First-principles data

We ran HSE06 on magnesium-site bismuth (Bi_Mg) in rock salt magnesium oxide (q = +1) and found that its Bi–O interatomic distance (6 closest O neighbours) is 2.24 Å and its force constant k of the Bi–O stretch (6 nearest O atoms) is 6.4 eV/Å².